Computed values

SrRhPdSb2 [P4/nmm] was studied in r²SCAN, where its total magnetic moment per atom equals 0.00 μB/atom.